Q: What does r2SCAN+rVV10 give for Ac2Br2MgN2 (space group I4/mmm, #139)?
A: The ab-plane effective electron mass is 1.2 m_0 and the electron effective mass me* along the c direction is 0.23 m_0.

Q: What does r2SCAN give for U3Cu4Ge4 (space group Immm)?
A: The worst-axis resistivity scaling figure of merit ρ0 × λ is 71.0 ×10⁻¹⁶ Ω m².

Task: estimate the r2SCAN result for Ba2Ge3Mg6 (space group P-62m, #189).
Answer: volume per atom 26.3 Å3/atom

Q: What does r2SCAN give for IrPdRhTa (space group Pmmm, #47)?
A: The 11 component of the elastic stiffness tensor in Voigt notation is 431 GPa, the 12 component of the elastic stiffness tensor in Voigt notation is 226 GPa, the 13 component of the elastic stiffness tensor in Voigt notation is 217 GPa, the 22 component of the elastic stiffness tensor in Voigt notation is 430 GPa, the 23 component of the elastic stiffness tensor in Voigt notation is 205 GPa and the 33 component of the elastic stiffness tensor in Voigt notation is 419 GPa.